Simulation summary

Formula & System & Method & Remark & Result \\
\hline
amorphous SiCN:H dielectric whose H atomic fraction is 39% (represented by Si36N22C28H54) & reaction Si-H + CH3OH → Si-OCH3 + H2 of one molecule with one Si-H bond, at one Si–H bond of length 1.49 Å chosen for a low saddle-point energy, with nearest neighbours 1 H, 2 N and 1 C for the attacked atom and 1 Si for the leaving atom & transition-state theory on r²SCAN+rVV10 & not checked against measurements; the glass is a bond-switching model; other bonds change too; no tunnelling or back reaction & lg A at 900 °C (prefactor A in s⁻¹, incl. ZPVE contribution) 11.3 \\
OSG network (SiCOH) of composition Si27C18O45H54 with 1.5 silicon atoms per CH3 group & reaction Si-O + HBr → Si-Br + H-O of one molecule with one Si-O bond, single site chosen for low product energy, bond length: 1.64 Å, attacked Si coordination: 3 O + 1 C, leaving O coordination: 2 Si, bond angle at that O: 134° & transition-state theory on r²SCAN+rVV10 & not checked against measurements; the glass is a bond-switching model; rough, as the saddle's unstable mode wasn't resolved; no tunnelling or back reaction & lg A at 900 °C (prefactor A in s⁻¹, incl. ZPVE contribution) 11.6 \\
OSG network (SiCOH) of composition Si30C10O55H30 with a third as many CH3 groups as silicon atoms & reaction Si-O + HF → Si-F + H-O of one molecule with one Si-O bond, one representative site, d(Si–O) = 1.61 Å, ∠Si–O–Si = 132°, attacked Si bound to 4 O, leaving O to 2 Si & transition-state theory on r²SCAN+rVV10 & not checked against measurements; the glass is a bond-switching model; the highest of 2 saddles; no tunnelling or back reaction & lg A at 25 °C (prefactor A in s⁻¹, incl. ZPVE contribution) 13.0; log10 rate coefficient (s⁻¹, molecule already at the bond, 400 °C) 1.8; log10 per-bond rate (s⁻¹, equilibrated with 1 bar of gas, 400 °C) -1.6; lg A at 400 °C (prefactor A in s⁻¹, incl. ZPVE contribution) 12.2; log10 rate coefficient (s⁻¹, molecule already at the bond, 900 °C) 6.0; log10 per-bond rate (s⁻¹, equilibrated with 1 bar of gas, 900 °C) 1.4 \\
organosilicate glass (SiCOH) with 25% of the bridging O atoms replaced by CH2 (Si32C16O48H32 supercell) & reaction Si-C + HF → Si-F + H-C of one molecule with one Si-C bond, for one representative 1.86 Å Si–C bond, attacked Si coordinated by 2 O and 2 C, leaving C by 2 H and 2 Si, at 107°, 110° and 115° to the breaking bond & transition-state theory on r²SCAN+rVV10 & not checked against measurements; the glass is a bond-switching model; no tunnelling or back reaction & lg A at 25 °C (prefactor A in s⁻¹, incl. ZPVE contribution) 13.6; log10 rate coefficient (s⁻¹, molecule already at the bond, 400 °C) -2.4; log10 per-bond rate (s⁻¹, equilibrated with 1 bar of gas, 400 °C) -5.6; lg A at 400 °C (prefactor A in s⁻¹, incl. ZPVE contribution) 12.8; log10 rate coefficient (s⁻¹, molecule already at the bond, 900 °C) 3.8; log10 per-bond rate (s⁻¹, equilibrated with 1 bar of gas, 900 °C) -0.8 \\
hydrogenated amorphous silicon carbide (SiC:H) with 42% H (modelled as Si40C44H60) & reaction Si-H + HF → Si-F + H2 of one molecule with one Si-H bond, at one 1.49 Å bond picked for a low transition state, with the attacked Si bonded to H at 1.49, C at 1.86, C at 1.90 and C at 1.92 Å, and the leaving H to 1 Si & transition-state theory on r²SCAN+rVV10 & not checked against measurements; the glass is a bond-switching model; no tunnelling or back reaction & lg A at 900 °C (prefactor A in s⁻¹, incl. ZPVE contribution) 12.3 \\
non-crystalline SiO2 & reaction Si-O + HCl → Si-Cl + H-O of one molecule with one Si-O bond, one representative site, d(Si–O) = 1.62 Å, ∠Si–O–Si = 142°, attacked Si bound to 4 O, leaving O to 2 Si & transition-state theory on r²SCAN+rVV10 & not checked against measurements; a learned potential made the glass; no tunnelling or back reaction & lg A at 25 °C (prefactor A in s⁻¹, incl. ZPVE contribution) 11.4; log10 rate coefficient (s⁻¹, molecule already at the bond, 400 °C) -3.5; log10 per-bond rate (s⁻¹, equilibrated with 1 bar of gas, 400 °C) -7.8; lg A at 400 °C (prefactor A in s⁻¹, incl. ZPVE contribution) 11.6; log10 rate coefficient (s⁻¹, molecule already at the bond, 900 °C) 2.9; log10 per-bond rate (s⁻¹, equilibrated with 1 bar of gas, 900 °C) -2.2 \\
Si28B6P4O75 glass (a borophosphosilicate with Si, B and P in the atomic proportions 14:3:2) & reaction P=O + NH3 → P(NH2)-OH of one molecule with one P=O bond, at one typical double bond, 1.45 Å long, between O bonded to 1 P in all and the attacked P, whose O ligands lie at 1.45, 1.56, 1.57 and 1.58 Å & transition-state theory on r²SCAN+rVV10 & not checked against measurements; the glass is a bond-switching model; no tunnelling or back reaction & lg A at 25 °C (prefactor A in s⁻¹, incl. ZPVE contribution) 12.2; log10 rate coefficient (s⁻¹, molecule already at the bond, 400 °C) -1.7; log10 per-bond rate (s⁻¹, equilibrated with 1 bar of gas, 400 °C) -4.8; lg A at 400 °C (prefactor A in s⁻¹, incl. ZPVE contribution) 11.3; log10 rate coefficient (s⁻¹, molecule already at the bond, 900 °C) 3.5; log10 per-bond rate (s⁻¹, equilibrated with 1 bar of gas, 900 °C) -0.4 \\